First-principles data

r2SCAN+rVV10 run on β-Si₃N₄(0001) functionalized with 6.0 NH₂ and 6.0 NH per square nanometer, reaction Ta-N-H* + Si2Cl6 → Ta-N-Si(SiCl3)Cl2* + HCl (next cycle's ligand exchange; following N-H* + TaCl5 → N-TaCl4* + HCl and then N-TaCl4* + NH3 → N-TaCl3(NH2)* + HCl and then N-TaCl3(NH2)* + NH3 → N-TaCl2(NH2)2* + HCl and then N-TaCl2(NH2)2* + NH3 → N-TaCl(NH2)3* + HCl and then N-TaCl(NH2)3* + NH3 → N-Ta(NH2)4* + HCl; the grafted Ta is bonded to one NH of the surface; SiCl3 = trichlorosilyl), cell area 1.50 nm² (remark: this method missed its lab check on barriers; a higher saddle may lie on the way; other bonds change too) finished: E_a,rev (from adsorbed products) = 1.05 eV, effective barrier with desorption included (largest climb from any state to a later one along the reaction path) = 1.15 eV
HSE06-D3(BJ)//r2SCAN+rVV10 with a ωB97M-V cluster correction run on slab of Si(110) whose top-layer atoms are each capped with one H, etch step (*Si)Si(OH)3 + H2O(g) + NH3(g) → *SiH + NH3(g) + Si(OH)4(g) (H2O breaking the last Si-Si back bond, with NH3 as the proton's relay; once the site has reacted with 2 H2O), cell area 1.25 nm² (remark: r2SCAN+rVV10 missed its lab check on barriers; a higher saddle may lie on the way; may include the relief of strain in an etched pit; the saddle covers only a later part of the step; the saddle covers only part of the step) finished: reverse barrier height measured from the adsorbed product state = 2.29 eV